{"formula": "dissociation of adsorbed Co(CO)3(NO) into adsorbed Co(CO)3 and NO on mixed Co/Si-terminated CoSi(100) precovered with 20.5 cobalt atoms per nm²", "case": "slab area 1.17 × 10⁻¹⁴ cm² per cell", "xc": "harmonic transition-state theory on rev-vdW-DF2", "remark": "this method missed its lab check on clean surfaces' barriers; an adsorbed state may be short-lived; it may split as it lands; may be too fast, as any rise to the separated fragments isn't counted", "log10(k1/s⁻¹), forward step, T = 200 °C": 11.5, "log10(k1/s⁻¹), forward step, T = 300 °C": 11.9, "log10(k1/s⁻¹), forward step, T = 400 °C": 12.2}
{"formula": "atomic I adsorbed on Ni/Si-terminated NiSi(111) precovered with 13.0 O per nm²", "case": "1.16 nm² cell", "xc": "optB88-vdW//rev-vdW-DF2", "remark": "the same calculation in rev-vdW-DF2 missed its lab check on clean surfaces; the surface itself rearranges; the layer rearranges into a lower form than its reference; may include a further rebuilding of the surface", "adsorption energy (negative values indicate binding) [eV]": -1.55, "shift in adsorption energy vs. the clean surface (positive if weaker) [eV]": 1.25}
{"formula": "a-In-Ga-O (cation ratio In:Ga = 1:5)", "case": "Ga atom (with a share of the trapped electrons; neighbours O at 1.89, 2.00 and 2.04 Å; nearest metal Ga at 2.83 Å; 1.51 Å from the defect) at an O vacancy (charge 0; the missing O was bonded to 4 Ga; nearest metals Ga at 1.5 Å, Ga at 2.0 Å, Ga at 2.3 Å, Ga at 2.4 Å and Ga at 3.3 Å)", "xc": "HSE06 ΔSCF on r2SCAN geometries", "remark": "not checked against measurements; a learned potential made the glass", "Ga 2p core-level shift (CLS) from the mean Ga binding energy in the pristine film [eV]": -0.85}
{"formula": "Ru substituting for Ni at the coincidence interface of NiAl(110) with bcc Ta(110)", "case": "one solute atom per 0.70 nm², matched at 2:3 surface cells, rotated by 0°, Ta strained by 0.1% and 0.1%", "xc": "r2SCAN meta-GGA", "remark": "not checked against measurements; an idealized interface, with no sites tried inside the Ta; the conductor would break within itself first", "free-surface segregation energy of a solute on the Ta fracture surface relative to substitution in bulk NiAl, negative if bound [eV]": 0.95}
{"formula": "H interstitial near the interface between HfO2/SiO2 and Si0.75Ge0.25(001) strained to Si", "case": "0.6 Å into the Si0.75Ge0.25 from interface 1, the upper (001) face of Si0.75Ge0.25 against SiO2, bonded to 2 Si at charge +1, bonded to 1 Si at charge -1", "xc": "r2SCAN meta-GGA", "remark": "one site in one model; its rebonding leaves an atom further out short of a bond; the same calculation in HSE06 missed its lab check", "E(+1/-1) − EV, with EV of Si0.75Ge0.25 [eV]": 0.26}
{"formula": "iridium oxide", "sg": "P42/mnm, No. 136", "case": "In interstitial defect", "xc": "r2SCAN meta-GGA", "remark": "not checked against measurements", "E_sol(In) vs. bulk In [eV]": 4.07}
{"formula": "hydroxylated (-111) surface of monoclinic HfO2 (2.3 terminal OH/nm², 2.3 bridging OH/nm², 2.3 H2O/nm²)", "case": "C atom (bonded to 3 H and C; C-C 1.48 Å) of intact adsorbed acetylacetone (enol), coverage 0.76 × 10¹⁴ cm⁻²", "xc": "PBEsol ΔSCF on r2SCAN+rVV10 geometries", "remark": "its lab check passed, but had no case like this; at best metastable, as a reacted form is lower", "C 1s core ionization energy (relative to the vacuum level of the surface with no adsorbate, calibrated using one experimental peak) [eV]": 291.36}
{"formula": "amorphous Ga-Zn oxide (Ga:Zn = 5:1)", "case": "Ga atom (bonded to 4 O; 3.89 Å from the defect) at interstitial H (charge -1; as H on metal; nearest metals Ga at 1.5 Å, Zn at 2.1 Å, Ga at 2.5 Å, Ga at 2.8 Å and Ga at 2.9 Å)", "xc": "r2SCAN meta-GGA", "remark": "not checked against measurements; a learned potential made the glass; usually not the lowest form at this charge; without the cell's charged background, about 0.2 eV higher per unit of positive charge; with the core hole its sign may differ", "Ga 1s binding energy shift in the initial-state approximation, relative to the Ga mean in the pristine film [eV]": -0.39, "initial-state contribution to the Ga 1s binding energy shift, referenced to the same atom with no defect present [eV]": -0.28}